DFT results

## bare monoclinic HfO2(001), O atom (bonded to C, and to Hf of the surface) of intact adsorbed CO, coverage 0.95 per nm²
r²SCAN ΔSCF on r²SCAN+rVV10 geometries results
remark: not checked against measurements; the surface is metastable, as it has a lower form; a bond of the surface opens
O 1s BE shift (reference: O attached to C in CO vapor): -4.66 eV
initial-state component of the O 1s binding energy shift with respect to O bound to C in gaseous CO: -1.24 eV
electronic relaxation part of the oxygen 1s XPS shift, referenced to O attached to C in CO vapour: -3.42 eV